Computed values

With vdW-DF-C09, we obtain for the (0001) surface plane of indium gallium oxide (InGaO₃) (R3̄) (4.7 Å thin film) an ionization energy of 5.38 eV.

Calculations on the (100) surface of GeSiO4 (Cmmm) (15.3 Å film) with TPSS yield an ionization energy of 8.01 eV.

With DFT (PBE), we obtain for a slab model of the (100) surface of In₃PAsSb (~9 Å thick ({100} of the parent tetragonal lattice), outermost As replaced by Bi) an ionization energy of 4.22 eV.

Calculations on ZnSnAsP(010) surface (Cc) (4.1 Å thin film) with DFT (PBEsol) yield an ionization energy of 5.21 eV.

Calculations on the (010) surface of K2BiSbTe4 (C2/m) (11.2 Å film) with DFT (PBE) yield an ionization energy of 4.11 eV.

Calculations on ordered Mg₀.₅Zn₀.₅Se(112̄0) surface (R3m) (10.2 Å thin film) with DFT-LDA yield an ionization energy of 5.95 eV.

With PBE+D3(BJ), we obtain for a nanosheet of ZrAsBr (P3m1) (number of layers: 1) (remark: doubtful) an ionization energy of 5.23 eV.

With DFT-LDA, we obtain for a nanosheet of hafnium selenide (HfSe₂) an ionization energy of 6.65 eV.

With DFT (PBEsol), we obtain for the (100) surface plane of strontium gallium tantalum oxide (Sr₂GaTaO₆) (I4/m) (8.3 Å thin film) an ionization energy of 5.88 eV.

With DFT (PBE), we obtain for LaCuOTe(100) surface (P4/nmm) (4.2 Å thin film) an ionization energy of 3.59 eV.

Calculations on a nanosheet of Bi₂OS₂ (P4/nmm) (2L) with optB86b-vdW yield an ionization energy of 5.19 eV.

Calculations on the (100) surface plane of insoluble anhydrite (CaSO₄) (7.0 Å thin film) with PBE0@PBE yield an ionization energy of 9.17 eV.

With HSE06 hybrid DFT, we obtain for scheelite-type ZrGeO₄(001) surface (5.3 Å thin film) an ionization energy of 8.58 eV.

With r2SCAN meta-GGA, we obtain for the (001) surface plane of hafnium oxide (HfO₂) (Pbca) (5.1 Å thin film) an ionization energy of 7.61 eV.

Calculations on a nanosheet of tin platinum sulfide (SnPtS₄) with DFT (PBEsol) yield an ionization energy of 6.07 eV.

With PBE+D3, we obtain for the (0001) surface of alpha-quartz SiO2 (P3221) (9.1 Å film) an ionization energy of 8.34 eV. Experiment gives SiO2 (amorphous) an ionisation energy of 9.4 eV.

With DFT (PBEsol), we obtain for α-LiAlO₂(112̄0) surface (8.5 Å thin film) an ionization energy of 5.93 eV.

Calculations on LiSbTe₂(101̄0) surface (P3̄m1) (14.8 Å thin film) with DFT (PBEsol) yield an ionization energy of 4.96 eV.

Calculations on the (110) surface of CsI (Fm-3m) (16.7 Å film) with r2SCAN meta-GGA yield an ionization energy of 5.38 eV. In experiments on CsI (Pm-3m), the ionisation energy is 6.45 eV (photoelectric threshold).

Calculations on the (112̄0) surface plane of gallium aluminum oxide (GaAlO₃) (R3̄) (9.8 Å thin film) with HSE06@PBE yield an ionization energy of 8.40 eV.

Calculations on BaZnAsF(100) surface (P4/nmm) (8.4 Å thin film) with HSE06 hybrid DFT yield an ionization energy of 4.01 eV.

Calculations on a nanosheet of ordered InSe₀.₅S₀.₅ (P3̄m1) (3L) with PBEsol+D3(BJ) (remark: doubtful) yield an ionization energy of 5.89 eV.

Calculations on a nanosheet of GeAsSe with HSE06 hybrid DFT yield an ionization energy of 6.22 eV.

With rSCAN, we obtain for alpha-Ga₂O₃(0001) surface (6.8 Å thin film) an ionization energy of 7.56 eV.

With DFT (PBE), we obtain for B3 ZnO(110) surface (8.2 Å thin film) an ionization energy of 5.96 eV. Experiment gives ZnO (P63mc) an ionisation energy of 7.4 eV.

Calculations on a nanosheet of Sb₂Te₃ (R3̄m) (2L) with r2SCAN+rVV10 yield an ionization energy of 4.73 eV.

Calculations on a sheet of SnBiSbTe4 (R3m) (2 layers) with PBE0 (remark: doubtful) yield an ionization energy of 5.48 eV.

Calculations on a slab model of the (010) surface of LaBO₃ (about 8 Å thick, with selenium in place of the outermost oxygen) with r2SCAN meta-GGA yield an ionization energy of 5.29 eV.

Calculations on ZnGeN₂(010) surface (P2₁/c) (9.6 Å thin film) with RPBE yield an ionization energy of 5.64 eV.

Calculations on a nanosheet of tellurite (TeO₂) (2L) with PBEsol+D3(BJ) yield an ionization energy of 5.51 eV.

With DFT (PBE), we obtain for a nanosheet of BiSb₃Se₂Te₄ an ionization energy of 5.00 eV.

Calculations on BaSeS(010) surface (Cc) (9.9 Å thin film) with HSE06@PBE yield an ionization energy of 4.99 eV.